{"compound": "SrPbF4", "space_group": "R-3m", "method": "MACE-MPA-0 (machine-learned potential)", "cell volume per atom [Å³/atom]": 17.5}
{"compound": "IrCu2", "space_group": "P-3m1", "method": "PET-OMAD-S (machine-learned potential)", "C44 [GPa]": 68.58, "Poisson's ratio (Hill)": 0.318, "polycrystalline longitudinal sound velocity [km s⁻¹]": 4.828, "v_t (polycrystal) [km s⁻¹]": 2.496, "Debye temperature from elastic constants [K]": 358.3}